DFT results

We ran r²SCAN+rVV10 on Ta substituting for Co at the coincidence interface of Si-terminated CoSi2(111) with two sheets of graphene (substituting for Co 0.5 Å from the interface plane, one solute atom per 1.10 nm², matched at 3:7 surface cells, rotated by 10.9°, graphene strained by 0.1% and 0.1%) (remark: not checked against measurements; an idealized interface, with no sites tried inside the graphene; the boundary rebuilt around the solute; the solute relaxes over 1 Å off that site) and found that its segregation energy from its most stable form, off the lattice sites beside an empty Co site, in bulk CoSi2 (negative if bound) is -1.74 eV.
We ran DFT (PBEsol) on Co-site Ti at the Σ11 symmetric tilt grain boundary with (113) boundary plane and [1-10] tilt axis in fluorite CoSi2 (area per solute atom of 0.94 nm²) (remark: not checked against measurements; the solute relaxes over 1 Å off that site) and found that its segregation energy from its most stable form, off the lattice sites beside an empty Co site, in bulk CoSi2 (negative if bound) (most stable site) is -1.20 eV.
When Si-terminated CoSi2(111)/Ru(0001) coincidence interface with W on the Co site (solute substituted into the most open Co site, one per 0.86 nm², 7:13 surface cells matched, rotation angle 5.2°, Ru strains 2% and 2%) is calculated with r2SCAN meta-GGA (remark: not checked against measurements; an idealized interface, with no sites tried inside the Ru), the segregation energy from its most stable form, off the lattice sites beside an empty Co site, in bulk CoSi2 (negative if bound) is -1.93 eV.